hydroxylated (101) face of α-cristobalite SiO$_2$ with 4.9 OH nm⁻² present as single silanols, band of the Si-O stretch of OH bonded to Si (mixed with the bend of OH bonded to Si; motion of the slab's own bonds; the higher in wavenumber of 2 such; 2 modes per cell) at the reacting site after the step O-H* + Hf(MeCp)2Me(OMe) → O-Hf(MeCp)2Me* + MeOH, computational cell 1.6 nm² in area; r2SCAN+rVV10 (remark: the product may have lower forms); mean length of the stretching bonds 1.622 Å; Cartesian force constant between the bond's two atoms (along the bond) 27.4 eV/Å²; share of the named motion in the band 51 %